Calculated properties

Compound; Symmetry; Theory; Result
Na2CrCl4; P21/c; r2SCAN+U; "elastic stiffness constant C11 40.2 GPa; elastic stiffness constant C12 20.3 GPa; elastic stiffness constant C13 16.4 GPa; elastic stiffness constant C22 41.3 GPa; elastic stiffness constant C23 22.1 GPa; elastic stiffness constant C33 48.1 GPa"
Rb2Pt3PuS6; Fmmm; r2SCAN+rVV10; "d_NN(Pt–S) 2.34 Å; d_NN(Pu–S) 2.72 Å; d_NN(Rb–S) 3.24 Å"
HfPdZn2; F-43m, #216; r²SCAN; cell volume per atom 15.8 Å3/atom
Ac2TiP2N6; R-3m, #166; r²SCAN; "mean Ac Bader volume 21.2 Å³; mean Ti Bader volume 7.2 Å³; mean P Bader volume 5.3 Å³; mean N Bader volume 14.1 Å³"
Y4SnPS2; P2/m, #10; r²SCAN; "mean net atomic charge of Y from Bader analysis 1.77 e; mean net atomic charge of Sn from Bader analysis -1.90 e; mean net atomic charge of P from Bader analysis -1.99 e; mean net atomic charge of S from Bader analysis -1.59 e"
Co2TaIn; Fm-3m, #225; r²SCAN; "d_NN(Co–In) 2.65 Å; d_NN(Co–Ta) 2.65 Å"
C14H14N2S3; P-1; HSE06; calculated bandgap 2.86 eV
Y3O4Cl; Cmcm, #63; r²SCAN; "electron occupation of the 4d subshell per yttrium atom 1.2; centroid of the occupied Y 4d PDOS (E_VBM = 0) -2.02 eV; electron occupation of the 2p subshell per oxygen atom 4.9; centroid of the occupied O 2p PDOS (E_VBM = 0) -1.43 eV; electron occupation of the 3p subshell per chlorine atom 5.5; centroid of the occupied Cl 3p PDOS (E_VBM = 0) -2.22 eV"